SCAN run on orthorhombic hafnium tungsten oxide Hf3WO8 (Cmmm), -1.5% (001) biaxial strain finished: calculated E_g = 0.00 eV